In4Te2S [R-3m]
functional: r²SCAN+rVV10
volume: 27.6 A^3/atom